compound  symmetry  system  functional  result
GaInCa3  -  (001)-oriented slab, film thickness ca. 8 Å, Miller indices {110} in the underlying tetragonal lattice, Ba substitution at the outermost Ca positions  PBEsol  E_vac − E_F 2.43 eV
Fe4CoNi11  P4/mmm  Pd substituting for Ni (site 1 of 4), 9.09% Pd  r2SCAN  density of states N(E) averaged over approximately E_F ± 0.4 eV 0.591 states/eV per atom; spin polarization P close to the Fermi level -51.64 %; net spin magnetisation per cell 21.91 μ_B; max. atomic spin moment m_s 3.276 μ_B